When the (100) surface of Rh3Ni (I4/mmm) (3.7 Å film) is calculated with hybrid DFT (HSE06) (remark: doubtful: it includes the strain energy of another functional's geometry), the surface energy is 2.08 J m-2.
When a (101) slab of anti-rutile dititanium nitride (5.1-Å-thick slab) is calculated with DFT-PBEsol, the surface energy is 2.74 J m-2.
When a (100) slab of CrB-type YGe (8.5-Å-thick slab) is calculated with r2SCAN+rVV10 (remark: doubtful: it includes the strain energy of another functional's geometry), the surface energy is 1.78 J m-2.
We ran PET-OMat-S (machine-learned potential) on a (001) slab of AuCu3Al2 (#141) (23.0-Å-thick slab) and found that its surface energy is 1.52 J m-2.
When a (010) slab of VNi2Ge (#11) (7.6-Å-thick slab) is calculated with DFT-PBEsol, the surface energy is 2.01 J m-2.
When a (001) slab of Ta4NbC4 (#87) (4.4-Å-thick slab) is calculated with hybrid DFT (HSE06) (remark: doubtful: it includes the strain energy of another functional's geometry), the surface energy is 2.18 J m-2.
When a (010) slab of Fe2Hf3Si4 (#12) (5.8-Å-thick slab) is calculated with MACE-MPA-0 (machine-learned potential), the surface energy is 2.05 J m-2.
When a (010) slab of Hf4NbC2N3 (#8) (9.0-Å-thick slab) is calculated with r2SCAN+D3(BJ), the surface energy is 2.07 J m-2.